Calculated properties

- CrW₅Ta₆ (space group Immm): r²SCAN Ta–W nearest-neighbor distance 2.76 angstrom, Ta–Cr nearest-neighbor distance 2.79 angstrom